First-principles data

e + CoI3 → I + CoI2+ + 2e (dissociative ionization, gas phase) by r2SCAN-D4//ωB97X-D3(BJ) (remark: not checked against measurements; includes a large, rough spin-orbit shift; a ground state's spin is unsure) → thermochemical threshold E_th(0 K) 10.41 eV